DFT results

[DD-RSH-CAM] cubic ordered In₀.₂₅Al₀.₇₅P (P4̄3m), substitutional K impurity at the In site (K_In), alloy with ordered site occupancies: K–P nearest-neighbour bond length for charge -1 = 2.74 Å, off-center displacement of K (charge state -1) = 0.47 Å, K–P nearest-neighbour bond length for charge -2 = 2.79 Å, off-center displacement of K (charge state -2) = 0.08 Å